With r2SCAN meta-GGA, we obtain for yttrium(III) phosphate [P-4m2] (NM calculation) a mass per unit volume of 3.20 g cm⁻³ and a cohesive energy of 6.25 eV/atom. Measurements on YPO4 (xenotime, I41/amd) find a density of 4.25 g/cm³. Calculations on a (112)-oriented surface of KCu2F6 [Ima2] with r2SCAN+rVV10 yield a γ_surf of 0.6 J/m². Calculations on Ba3ScRhBi4 [C2/m] with r2SCAN meta-GGA yield a calculated bandgap energy of 0.0 eV. Calculations on Li3Mg2Mo3O8 [I2_13] with r2SCAN+U, by a search for non-collinear orders yield a net magnetic moment (non-collinear calculation) of 0.00 μB per formula unit. Calculations on MgSeO3 [P21/m] with r2SCAN+rVV10 yield a total magnetic moment per atom of 0.0 μB per atom. Calculations on Na3SrCrW2ReO12 [P2/c] with r2SCAN+U yield a stabilization energy of the most stable spin configuration found, collinear or not, relative to the trial's own configuration of 6.9 meV per magnetic atom, a frozen-geometry noncollinear (NCL) energy gain of 6.8 meV per magnetic atom, an angle between the nearest non-collinear spins of 112 degrees, a stabilisation energy of non-collinear magnetic order with respect to the lowest-energy collinear order of 6.9 meV per magnetic atom, an energy gain of noncoplanar order over the lowest coplanar or collinear state of 0.0 meV per magnetic atom and a stabilization energy of the lowest collinear or noncollinear state relative to the ferromagnet of 115 meV per magnetic atom. Calculations on Bi2RuO5 [P1] with r2SCAN+rVV10 yield an E_form of -1.3 eV/atom. Calculations on a (001)-oriented surface of SrSnSe2 [P4/mmm] with r2SCAN+rVV10 (remark: may be polar) yield a γ_surf of 0.5 J/m². Calculations on Y10NiAl3 [P6_3/mmc] with r2SCAN meta-GGA yield a calculated bandgap energy of 0.0 eV. Calculations on ordered SrMg0.75Zn1.25P2 [P3m1] with LAK yield a V/N of 22 Å³/atom. With r2SCAN meta-GGA, we obtain for CoGe7 [P4/mmm] (remark: the magnetic order is undecided) a max. atomic moment of 0.90 μ_B, a magnetisation μ_0M of 0.07 T, a magnitude of the spin polarisation P at the Fermi energy of 11 % and a magnetic energy difference ΔE = E_other − E_FM (lowest-energy other order) of 3 meV per magnetic atom. With HSE06+D3, we obtain for Cd7GeTe8 [P3m1] a total magnetic moment per atom of 0.0 μB per atom. Calculations on Cu5MnO4 [C2/m] with r2SCAN+U yield a total magnetic moment per atom of 0.0 μB per atom. Calculations on Fe2Pd3CuAl6 [P-3m1] with r2SCAN meta-GGA yield a G of 66 GPa and a Young's modulus of 173 GPa. With evGW0, we obtain for arsenious oxide [P321] a calculated bandgap energy of 5.3 eV. Experiment gives As2O3 (phase not stated) a band gap of 4.0 eV (approximate value). Calculations on HgAs2S4 [C2] with r2SCAN meta-GGA yield a V/N of 26 Å³/atom.